Simulation summary

Task: estimate the r2SCAN meta-GGA result for Re2TaC [I4/mmm, No. 139].
Answer: modulus of elasticity in shear 178 GPa and tensile modulus 456 GPa

Task: estimate the r2SCAN meta-GGA result for Ga2FeN3 [Cmc21, No. 36].
Answer: bulk modulus B 190 GPa

Task: estimate the r2SCAN meta-GGA result for Co2FeMn [Fm-3m, No. 225].
Answer: average volume per atom 11.5 Å^3/atom

Task: estimate the PET-OMat, harmonic, on a structure that the potential relaxed and DFT didn't result for InCoBaO4 [P21, No. 4].
Answer: lowest zone-center optical phonon frequency (MLIP, imaginary shown as negative) 15 cm^-1, maximum phonon frequency at Γ from a machine-learned interatomic potential (no NAC) 635 cm^-1, phonon ω_min over cell-doubling q (ML potential, < 0 if imaginary) 25 cm^-1, MLIP minimum phonon frequency ω_min (negative if imaginary, otherwise 0) 0 cm^-1, maximum phonon frequency (machine-learning potential) 635 cm^-1 and average phonon frequency from a machine-learning interatomic potential 260 cm^-1

Q: What does r2SCAN meta-GGA give for AlBeScC2 [P3m1, No. 156]?
A: The theoretical bandgap energy is 0.57 eV.

Task: estimate the r2SCAN meta-GGA result for a (0001) slab of ScLi3P2 [P-3m1, No. 164] (remark: may be polar).
Answer: specific surface energy 0.87 J m-2

Task: estimate the r2SCAN+rVV10 result for PdTl2Te2 [Immm, No. 71].
Answer: crystallographic density D_x 8.54 g/cm³, energy relative to competing phases 47 meV atom⁻¹, atomisation energy per atom 3.15 eV/atom and DOS at E_F 0.13 per eV per atom

Q: What does PBEsol+DMFT at 600 K with a fixed double counting give for Zr6MnBi2 [P-62m] (double counting: fixed, bands: pbesol, kelvin: 600)?
A: The share of the density of states projected onto magnetic ions at the poorer gap edge in dynamical mean-field theory (0 if there is no gap or a wide band sets it) is 0.00 %.